Within rev-vdW-DF2, CoCp adsorbed on Co(0001) (remark: this method missed its lab check) is found to have a formation energy referenced to solid Co and gas-phase CH4 and H2 of 5.17 eV.